With DFT-r2SCAN, we obtain for the (10$\bar{1}$4) CaSn(BO$_3$)$_2$ surface in R$\bar{3}$, No. 148 (outermost layer O, subsurface O and B, from the bulk band edges) an electron affinity of 2.7 eV. With DFT-HSE06, we obtain for the (001) surface of NbCl4 in C2/m (ending in 2 Cl over Cl, from the bulk band edges) an electron affinity of 5.3 eV.